First-principles data

ferroelectric orthorhombic hafnium oxide, silicon-for-hafnium substitution adjacent to a tantalum-for-hafnium substitution by PBE0 (remark: some electrons of Si_Hf–Ta_Hf(-4) may be the host's own; the host may rearrange around Si_Hf–Ta_Hf(-4)) => metastable trap level E$_{t}$ − E$_{v}$ (4-/5-) 6.13 eV